DFT results

amorphous form of InGaZnO4, In atom (neighbours O at 2.13, 2.19, 2.20, 2.20 and 2.27 Å; H at 1.94 Å; nearest metal Zn at 3.15 Å; 1.94 Å from the defect) at an O vacancy holding two H (charge +2; as one H on metal and a hydroxyl; the missing O was bonded to 3 In and 1 Ga; nearest metals In at 2.1 Å, In at 2.2 Å, Ga at 2.3 Å, In at 2.4 Å and Ga at 3.4 Å)
functional: r²SCAN
remark: not checked against measurements; a learned potential made the glass; without the cell's charged background, about 0.2 eV higher per unit of positive charge; with the core hole its sign may differ
initial-state contribution to the In 1s binding energy shift from the average over In atoms in the defect-free film: 0.29 eV
initial-state ΔBE(In 1s) vs. the same atom without the defect: 0.42 eV